| crystal | method | product λ⟨ω²⟩ of EPC constant and mean square phonon frequency [meV²] | r2SCAN logarithmically averaged phonon energy ħω_log, with the spin-orbit coupling correction if any [meV] |
|---|---|---|---|
| Heusler AgAuZn2 | Eliashberg theory (on r²SCAN's linear response, with PBEsol's spin-orbit correction) | 56.4 | 7.7 |